Simulation summary

rev-vdW-DF2//r²SCAN+rVV10 run on pristine W(110), reaction MoF6 → MoF5* + F* at a full inhibitor layer of 3-hexyne (bound by hexyne → C6H9* + ½ H2; 3.4 per nm²), less one molecule per cell,, surface cell area 1.48 nm² (remark: not checked against measurements) finished: ΔE, separated reactants → adsorbed products = -3.92 eV
optB88-vdW//PBE0-D3(BJ) run on gas-phase reaction Al(CH3O)(CH3)2 → AlH(CH3)2 + HCHO (remark: the same calculation in ωB97M-V missed its lab check) finished: ΔH_298K of reaction = 216.9 kJ mol⁻¹
HSE06 on r²SCAN geometries run on amorphous In2O3 (a-In2O3), O atom (neighbours In at 2.03 Å (which has 5 O), In at 2.19 Å (6 O), In at 2.21 Å (6 O), In at 2.22 Å (5 O); 2.58 Å from the defect) at an O vacancy (charge +2; the missing O was bonded to 4 In; nearest metals In at 1.9 Å, In at 2.3 Å, In at 2.6 Å, In at 2.8 Å and In at 3.0 Å) (remark: such values missed their lab check; a learned potential made the glass) finished: ¹⁷O QCC (C_Q) = 2.33 MHz, electric-field-gradient (EFG) asymmetry η = 0.53
LAK run on Y on Hf's site in a stack of monoclinic HfO2(010) between Mo(110) electrodes with 5.6 more O per nm², 3.0 Å from the electrode's outer plane at interface 1, in the monoclinic HfO2, at a site bonded to 7 O, 9.4×10¹³ per cm² (remark: one site in one model; includes another atom's leaving its site) finished: ΔN_Bader of the electrode due to the defect (positive for electrons gained) = -0.49, atoms-in-molecules (AIM) net charge on the yttrium atom = 2.20 e
HSE06 (partly with r²SCAN force constants) + T-matrix and Boltzmann transport run on C [Fd-3m], Ca on C's site, charge -2, no free-carrier scattering (remark: the same calculation in r2SCAN missed its lab check on dopants that give free carriers; from a small supercell, whose images affect the defect strongly) finished: lattice thermal conductivity κL (300 K, 1e17 defects/cm³) = 2590 W m⁻¹ K⁻¹, lattice thermal conductivity at 300 K for a defect concentration of 1 × 10¹⁸ cm⁻³ = 2430 W m⁻¹ K⁻¹, κ_lat(300 K) at a defect concentration of 1×10¹⁹ cm⁻³ = 1640 W m⁻¹ K⁻¹, lattice thermal conductivity (LTC) with 1 × 10^20 defects/cm^3 at T = 300 K = 501 W m⁻¹ K⁻¹
r²SCAN+rVV10 run on GaEt3 adsorbed on a free monolayer of WSe2, coverage 0.66 per nm², intact finished: adsorbate net charge from Bader analysis = -0.05 e, adsorption-induced vacuum level shift = 0.02 eV
DD-PBE0 on HSE06 geometries run on monoclinic HfO2 [P21/c], interstitial Ru, charge +3, spin 1/2, about Ci symmetry, nucleus: Hf with 7 O at 2.03 to 2.28 Å and 1 Ru at 2.58 Å, 2.58 Å from the atom with the most spin, mean of 2 alike (remark: hardly checked against measurements for such a metal; the isotropic part lacks core polarization) finished: A_iso(¹⁷⁷Hf) = -3.46 MHz, axial part (A∥ − A_iso)/2 of the ¹⁷⁷Hf hyperfine tensor = 0.20 MHz
rev-vdW-DF2 run on bond cleavage in COH* yielding CO* + H* on ε-TaN(10-11) terminated by N atoms (remark: this method missed its lab check) finished: barrier height from the adsorbed reactant to the transition state = 0.50 eV